First-principles data

Formula	Symmetry	Method	Remark	Result	experiment
Mn2PtPd	Pmmm	PET-OMat-S (machine-learned potential)	doubtful: it relaxed to a cell whose proportions differ from the given one's by over 8%	Hill-averaged shear modulus GH 50.68 GPa; E_VRH 133.4 GPa	-
6H-lead(II) iodide	-	rVV10	-	Hill-averaged shear modulus GH 7.67 GPa; E_VRH 20.05 GPa; elastic constant C11 27.80 GPa; elastic constant C12 12.59 GPa; elastic constant C13 12.90 GPa	PbI2 (CdI2 type, P-3m1): shear modulus 6.59 GPa (298 K, Hill average of single-crystal elastic constants, Brillouin scattering)